DFT results

Task: estimate the r2SCAN+rVV10 result for Fm-3m TiN(100) on R-3m CaCN2(01-12).
Answer: shortest film–substrate distance 2.33 Å and dipole-induced potential shift at the interface 0.483 eV

Q: What does r2SCAN+rVV10 give for Fd-3m LuIr2(111) on P63/mmc CaIn2P2(0001)?
A: The shortest film–substrate distance is 2.58 Å and the dipole-induced potential shift at the interface is -0.429 eV.

Task: estimate the r2SCAN+rVV10 result for cubic GaAs(110) with a cubic Ag(110) overlayer.
Answer: shortest film–substrate distance 2.56 Å and dipole-induced potential shift at the interface -0.393 eV

Q: What does r2SCAN+rVV10 give for Fm-3m Au(111) on Ama2 Sr2GeSe4(010), fit 3?
A: The shortest film–substrate distance is 2.60 Å and the dipole-induced potential shift at the interface is 1.30 eV.

Task: estimate the r2SCAN+rVV10 result for orthorhombic ZrO2(110) with a cubic InTe(100) overlayer, coincidence cell 3.
Answer: shortest film–substrate distance 2.17 Å and dipole-induced potential shift at the interface 1.12 eV

Q: What does r2SCAN+rVV10 give for rhombohedral Ga3PO7(11-20) with a cubic SnTe(100) overlayer?
A: The shortest film–substrate distance is 2.14 Å.

Task: estimate the r2SCAN+rVV10 result for Pnma TiSi(210) on P-3m1 BaMg2Bi2(10-11).
Answer: shortest film–substrate distance 2.63 Å and dipole-induced potential shift at the interface 0.984 eV

Q: What does r2SCAN+rVV10 give for cubic ZnRh2O4(100) with a hexagonal AlB2(10-12) overlayer, coincidence cell 2?
A: The shortest film–substrate distance is 1.43 Å and the dipole-induced potential shift at the interface is -1.10 eV.